Calculated properties

Se6 Sn1 Te2 W3, freestanding sheet by DFT-LDA (remark: doubtful) => EA 4.6 eV
ordered InSe0.5S0.5, freestanding sheet by PBE+D3(BJ) (remark: doubtful) => EA 4.4 eV
C1 O2 Sn2, freestanding sheet, strained +1.5% along both in-plane axes by DFT (PBEsol) => EA 6.2 eV
In4TeSe2S, sheet by r2SCAN meta-GGA (remark: doubtful) => EA 4.0 eV